compound  space group  case  theory  result
intermetallic Ni3Au  #44  under biaxial strain of +1% in the (010) plane  GGA-PBEsol  N(E) within ~0.2 eV of E_F 1.717 states/eV per atom; average Fermi velocity 1.715 10⁵ m/s; spin polarization around the Fermi energy -76.34 %; largest atomic spin magnetic moment 0.564 Bohr magnetons; strain energy 2.854 meV atom⁻¹; average in-plane stress (σ_xx + σ_yy)/2 (tensile > 0) 3.387 GPa
ordered NbAs0.25P0.75  #5  -  DFT-LDA  N(E) within ~0.2 eV of E_F 0.134 states/eV per atom